DFT results

With r²SCAN+rVV10 on rev-vdW-DF2 geometries, we obtain for an ordered monolayer of the thiol C6HF5S (R-SH → RS* + ½ H2, R = pentafluorophenyl) on Au(111) (clean surface) (packing density 3.92 molecules/nm², 2 per supercell) (remark: this kind of calculation missed its lab check; without the metal adatoms that real thiolates bind; such changes were mostly too negative; without the herringbone reconstruction) a coating-induced work function change of 0.38 eV.
Calculations on the etch step *PtCl2 + *Cl → PtCl3(g) (the Pt is an adatom, and takes Cl from the terrace) on Cl-covered Pt(111) (5.6 Cl atoms per nm² on the terrace) (surface unit cell of 1.07 nm²) with rev-vdW-DF2//r²SCAN+rVV10 (remark: not checked against measurements; its electronic state is in doubt; the open-shell product is less sure) yield a reaction energy with the separated products as the final state of 3.48 eV, a desorption energy of the product molecule of 3.57 eV and an E_des (from the most stable adsorbed form found) of 3.74 eV.